First-principles data

With r2SCAN-D4/SMD//B3LYP-D4, we obtain for the aqueous cleavage of the Sn-O bond of Sn(OH)3-OIn(OH)2(H2O) (a cluster model of an oxide of In, Ga, Zn or Sn, such as IGZO or ITO) by H2O2 (keeping its O-O bond) (3 further explicit waters, etchant at 1 mol/L, a path on which the metal first binds the new group) (remark: this method missed its lab check; includes the metal's uptake of water; the metal may hold too few waters; forms with a further bridge, which can be much lower, were left out) a Gibbs energy of the reactant complex relative to the separated reactants (25 °C) of -80.8 kJ/mol, a Gibbs energy of the first transition state relative to the separated reactants (Sn-O forms, 25 °C) of -73.4 kJ/mol, a Gibbs energy of the first intermediate relative to the separated reactants (with the bond whole and a new group other than water on the metal, 25 °C) of -103.8 kJ/mol, a Gibbs energy of the second intermediate relative to the separated reactants (with the bond whole and a new group other than water on the metal, 25 °C) of -108.4 kJ/mol, a Gibbs energy of the third transition state relative to the separated reactants (Sn-O breaks, 25 °C) of -65.2 kJ/mol and a Gibbs energy of the product complex relative to the separated reactants (25 °C) of -66.6 kJ/mol.
Calculations on a free-standing (111) slab of polar orthorhombic (Pca21) Hf0.5Zr0.5O2 with 5 cation layers (polar axis c, Hf and Zr in alternate planes, with 1 × (Cl⁻ added on the positive face and H⁺ added on the negative face) per 45 Å² cell) with r2SCAN+rVV10 (remark: not checked against measurements; sensitive to the arrangement of H; the k-mesh can miss a band edge) yield an electron affinity (from the bulk band edge, polarization's positive face) of 3.32 eV and an electron affinity (from the bulk band edge, polarization's negative face) of 1.89 eV.
With optB88-vdW//rev-vdW-DF2, we obtain for CH2CHCH2O adsorbed on Rh(111) (remark: the same calculation in rev-vdW-DF2 missed its lab check) a formation energy (against CH4(g), H2O(g) and H2(g)) of 2.57 eV.
With r2SCAN+rVV10, we obtain for Lu-substituted wurtzite AlN (50% cation-site substitution) (stress-free, one quasi-random Al24Lu24N48 cell, single domain) a clamped-ion piezoelectric constant e33 of -0.42 C/m², an internal-strain part of the piezoelectric constant e33 of 3.14 C/m² and a clamped-ion elastic constant C33 of 332 GPa.
Calculations on Cu migration by the vacancy mechanism in NbB2 (space group P6/mmm) (on Nb's site, paired with a vacancy of Nb) with optB86b-vdW on r2SCAN geometries (remark: not checked against measurements; activation energies built on it missed their lab check) yield a migration barrier (within the (001) plane) of 5.04 eV, a upper bound on the migration barrier (in all three dimensions) of 8.10 eV and a top of the highest hop in which the guest moves (above the lowest guest-vacancy pair) of 5.04 eV.
Calculations on migration of the aluminum interstitial in cubic HfN (space group Fm-3m) with r2SCAN yield a Bader charge of Al (in the lowest state) of 0.02 e, a magnetic moment of Al (in the lowest state) of 0.0 μB, a relaxation volume (in the lowest state) of 24.0 Å³ and a shortest Al-N distance (in the lowest state) of 1.76 Å.
Calculations on rutile TiO2 ((001) film at +2% biaxial strain, space group I-4, the ideal rutile cell's axes a ≤ b) with PBEsol (remark: the same calculation in r2SCAN+rVV10 missed its lab check; r2SCAN+rVV10 missed a lab check of how strain shifts anatase's soft mode; undoped rutile TiO2 comes out much too soft) yield a soft-mode frequency along a of 109 cm-1, a soft-mode frequency along b of 109 cm-1, a soft-mode frequency along c of 111 cm-1, a soft-mode share of the ionic permittivity along a of 0.44, a soft-mode share of the ionic permittivity along b of 0.44 and a soft-mode share of the ionic permittivity along c of 0.40.
With vdW-DF2, we obtain for N2 on W(110) with one threefold-hollow O per two surface W atoms in a (2×1) arrangement (coverage 0.88 per nm², intact) (remark: not checked against measurements) an adsorption energy (negative if bound) of -0.09 eV.